| compound | symmetry | functional | formation energy [eV/atom] |
|---|---|---|---|
| hexagonal NiLaSb | P6$_3$/mmc | DFT-r2SCAN | -1.0 |